DFT results

According to r2SCAN, an O atom (bonded to 1 In and 2 Ga; 3.27 Å from the defect) at an O vacancy (charge 0; the missing O was bonded to 1 Ga and 2 Zn; nearest metals Ga at 1.6 Å, Zn at 1.6 Å, Zn at 2.8 Å, Zn at 3.0 Å and Zn at 3.3 Å) in non-crystalline In–Ga–Zn oxide with [In]:[Ga]:[Zn] = 2:1:1 (remark: such values missed their lab check; a learned potential made the glass) has a quadrupole coupling C_Q of ¹⁷O of 5.19 MHz and a field-gradient asymmetry η of 0.14. According to r2SCAN-D4//ωB97X-D3(BJ), the gas-phase dissociative ionization e⁻ + Ti(OiPr)2 → Ti(OiPr) + OiPr⁺ (rearranged) + 2 e⁻ (remark: not checked against measurements; a ground state's spin is unsure) has a thermochemical threshold energy at 0 K of 10.58 eV. According to a collision-limit estimate on r2SCAN-D4//PBE0-D3(BJ), the gas-phase reaction MgCl(NCO) → MgCl + NCO (remark: not checked against measurements) has a log10 of an upper bound on the high-pressure rate constant in s⁻¹ (200 °C) of -30.5, a log10 of an upper bound on the high-pressure rate constant in s⁻¹ (300 °C) of -22.0 and a log10 of an upper bound on the high-pressure rate constant in s⁻¹ (400 °C) of -16.1. At the ωB97X-D3(BJ) level, gaseous dmae⁺ (singlet, rearranged, cation of: 2-dimethylaminoethoxyl radical) shows a zero-point energy of 3.963 eV. According to HSE06, an interstitial N2 in amorphous InGaZnO_x (In:Ga:Zn = 4:2:3) (at a site beside a void where it rests at charge 0 as an N2 molecule, with N bonded to no metal, and N bonded to no metal, Fermi level at the conduction band minimum, against N2 gas) (remark: a learned potential made the glass; not checked against measurements; without dispersion; one site in one model) has a formation energy (charge 0) of 1.27 eV. At the LDA level, wurtzite ZnO with Ga on 8.33% of the cation sites and compensating vacancies on 4.17% of the cation sites (stress-free, one quasi-random Zn42Ga4O48 cell) (remark: not checked against measurements) shows a longitudinal sound speed along c at open circuit of 6.25 km/s. At the LAK on r2SCAN geometries level, an O atom (bonded to 2 In, 1 Ga and 1 Zn; to 1 In, 1 Ga and 1 Zn without the defect; 3.98 Å from the defect) at interstitial H (charge -1; as a hydroxyl; nearest metals In at 2.6 Å, Zn at 2.6 Å, Ga at 2.7 Å, In at 2.7 Å and In at 2.7 Å) in glassy InGaZnO4 (remark: such values missed their lab check; a learned potential made the glass; metals trap two of the electrons, and in HSE06 such forms are almost never as stable as charge +1; the sign means little, as η is near 1) shows a quadrupole coupling C_Q of ¹⁷O of -2.40 MHz. According to r2SCAN on r2SCAN+rVV10 geometries, a surface Hf atom (bonded to H and 6 O; 0.8 Å below the adsorbate-free surface's top heavy atom) beside reacted SiH4 (split into SiH3 (on O) and H (on Hf)) on clean monoclinic HfO2(-111) surface (coverage 0.76 per nm²) (remark: other products may be lower) has a Bader charge of Hf (ground state) of 2.56 e and a Bader charge of Hf (with the core hole, counting its charge) of 2.64 e. At the HSE06 ΔSCF on r2SCAN+rVV10 geometries level, an N atom (in C2H6N; bonded to 2 C, and to Ga of the surface) of the adsorbed product of the step SiMe3(NMe2) → SiMe3* + NMe2* on pristine GaAs(110) (coverage 0.74 per nm²) (remark: its lab check passed, but had no case like this; the product may have lower forms) shows a core-level N 1s binding energy (from the vacuum level of the adsorbate-free surface, calibrated to one measured line) of 402.04 eV. At the HSE06 ΔSCF on r2SCAN geometries level, an In atom (with a share of the trapped electrons; neighbours O at 2.17, 2.25, 2.26 and 2.33 Å; nearest metal In at 3.12 Å; 1.92 Å from the defect) at an O vacancy (charge 0; the missing O was bonded to 3 In; nearest metals In at 1.9 Å, In at 2.4 Å, In at 3.1 Å, In at 3.7 Å and In at 3.8 Å) in amorphous In2O3 (remark: not checked against measurements; a learned potential made the glass; the structure isn't a minimum in HSE06; it may ionize in a larger cell; includes a lasting rearrangement of the glass) shows a core-level In 3d binding-energy shift (relative to its element's mean in the defect-free film) of -0.58 eV. According to HSE06-D3//r2SCAN+rVV10, NH3 on InP(100) (2×2) with P dimers each bearing a single H (coverage 0.72 per nm², intact) (remark: not checked against measurements) has an adsorption energy (negative if bound) of -0.48 eV. At the PBEsol + Boltzmann transport with a constant relaxation time level, Pb2Bi2Te5 (No. 164) (r2SCAN structure) (remark: the same calculation in r2SCAN missed its lab check on Hall coefficients for a constant mean free path; without dispersion, so weakly bound layers or chains may lie too far apart; its Fermi surface is small, so slight doping could change this greatly; it has a gap, or nearly one, in some functional, so may be no metal; so anisotropic that a polycrystal's value can lie far from the mean) shows an ordinary weak-field Hall coefficient at 295 K (negative if electron-like) (field along a) of -13.7 ×10⁻¹⁰ m³/C, an ordinary weak-field Hall coefficient at 295 K (negative if electron-like) (field along c) of 218 ×10⁻¹⁰ m³/C and an ordinary weak-field Hall coefficient at 295 K (negative if electron-like) (averaged over directions) of 63.5 ×10⁻¹⁰ m³/C. At the PBEsol level, a substitutional In impurity at the Ta site (In_Ta) in rock-salt tantalum monocarbide (No. 225) (remark: not checked against measurements) shows a change in formation energy at a hydrostatic volume change of -1.5% of 130 meV, a change in formation energy at a hydrostatic volume change of +1.5% of -131 meV, a change in formation energy at -2% biaxial strain in the (001) plane of 269 meV, a change in formation energy at +2% biaxial strain in the (001) plane of -311 meV, a change in formation energy at -1% strain under uniaxial stress along [100] of 60 meV and a change in formation energy at +1% strain under uniaxial stress along [100] of -67 meV. At the PBEsol (partly with r2SCAN force constants) + T-matrix and Boltzmann transport level, N on As's site in cubic BAs (F-43m) (neutral, 1e20 defects/cm³) (remark: the same calculation in r2SCAN missed its lab check) shows a mean phonon-defect scattering rate from the mass change alone (1.5 THz) of 0.15 ns⁻¹, a mean phonon-defect scattering rate from the mass change alone (2 THz) of 0.47 ns⁻¹, a mean phonon-defect scattering rate from the mass change alone (3 THz) of 2.3 ns⁻¹, a mean phonon-defect scattering rate from the mass change alone (4 THz) of 8.6 ns⁻¹, a mean phonon-defect scattering rate from the mass change alone (6 THz) of 48 ns⁻¹ and a mean phonon-defect scattering rate from the mass change alone (8 THz) of 52 ns⁻¹. According to r2SCAN, a substitutional Co impurity at the Ga site (Co_Ga) in GaN (gallium(III) nitride) (net spin 4 μB at charge 0 and 3 μB at charge -1) (remark: such values missed their lab check) has a relaxation energy (charge 0, from the geometry of charge -1) of 0.42 eV, a Huang Rhys factor (charge 0, from the geometry of charge -1) of 6.2, an effective phonon energy (charge 0, along the 0/-1 configuration coordinate) of 60 meV, a relaxation energy (charge -1, from the geometry of charge 0) of 0.42 eV, a Huang Rhys factor (charge -1, from the geometry of charge 0) of 6.3 and an effective phonon energy (charge -1, along the 0/-1 configuration coordinate) of 59 meV. At the transition-state theory on ωB97M-V//r2SCAN+rVV10 level, the reaction CF3C2H4SH → C3H4F3S* + H* (by S-H scission) on a-Al2O3 slab with 7.2 surface OH per nm² (1.11 nm² cell, gas at 10 Pa) (remark: r2SCAN+rVV10 missed its lab check on sticking probabilities; a lower path may exist; one patch of a glass that a learned potential made; the slab has a lower form; with estimated vibrations) shows a log10 of the rate constant of the reaction from the adsorbed state in s⁻¹ (250 °C) of 1.6. At the r2SCAN level, Co on N's site in VN (P-6m2) shows a Bader charge of Co of -0.56 e, a magnetic moment of Co of 0.0 μB, a relaxation volume of 9.3 Å³, a shortest Co-V distance of 2.06 Å and a shortest Co-N distance of 2.15 Å. According to rev-vdW-DF2, Al(Me-amd)Cl adsorbed on Al-terminated RuAl(100) (Me-amd: N,N'-dimethylacetamidinate) has a shortest bond from adsorbate Al to surface Al of 2.54 Å, a shortest bond from adsorbate N to surface Al of 2.03 Å, a shortest bond from adsorbate C to surface Al of 2.04 Å, a Al-N bond length within the adsorbate of 1.95 Å, a longest C-N bond length within the adsorbate of 1.56 Å and a Al-C bond length within the adsorbate of 2.49 Å. According to RPBE//r2SCAN+rVV10, the reaction SiMe3(NMe2) → SiMe3* + NMe2* (SiMe3(NMe2) = (dimethylamino)trimethylsilane) on bare copper(110) (1.08 nm² cell) (remark: not checked against measurements) has a reaction energy (from the separated reactants to the adsorbed products) of 0.85 eV. According to r2SCAN molecular dynamics, one impact of a neutral 25 eV Ar atom on amorphous SiO2 with 1.4 free OH per nm² (incident along the normal, on a line that passes 0.34 Å from O 0.6 Å below the top and 1.46 Å from Si 1.2 Å below the top, slab at 0 K) (remark: not checked against measurements; one trajectory, not a mean; a learned potential made the glass) has a number of the slab's bonds left broken of 0.00. At the r2SCAN+rVV10//rev-vdW-DF2 level, Me-amd ligand loss from AlH2(Me-amd)* to give AlH2* and Me-amd* on CoAl(110) with Al/Co termination (Me-amd: N,N'-dimethylacetamidinate) (remark: the same calculation in rev-vdW-DF2 missed its lab check; the path may rise further; a much lower path may exist; only an estimate, as no saddle converged; the slab's lower magnetic state isn't used) shows an activation barrier from the adsorbed reactant of 1.36 eV and an energy of the transition state relative to the gas-phase reactant of -2.89 eV. At the binary-encounter-Bethe (BEB) theory on Hartree-Fock orbitals with an ωB97M-V threshold level, gaseous Ir(C2H4)2 (name: bis(ethylene)iridium) (remark: not checked against measurements; Hartree-Fock's electronic state may differ from DFT's) shows a total electron-impact ionization cross section at 50 eV of 16.5 Å², a total electron-impact ionization cross section at 70 eV of 17.2 Å², a total electron-impact ionization cross section at 100 eV of 16.7 Å², a total electron-impact ionization cross section at 200 eV of 13.2 Å², a total electron-impact ionization cross section at 500 eV of 7.75 Å² and a total electron-impact ionization cross section at 1000 eV of 4.70 Å². At the ωB97M-V//ωB97X-D3(BJ) level, dissociative electron capture by gaseous ReOCl to give ReO⁻ and atomic chlorine (remark: not checked against measurements) shows a thermochemical threshold energy at 0 K of 3.12 eV. At the rev-vdW-DF2 level, atomic H adsorbed on Al-terminated θ-CuAl2(001) precovered with 10.9 O per nm² (1.46 nm² cell) (remark: the surface itself rearranges; the layer has a lower arrangement that the search missed; may include a further rebuilding of the surface) shows a shortest bond from adsorbate H to surface Cu of 1.56 Å and a shortest bond from adsorbate H to surface Al of 1.82 Å.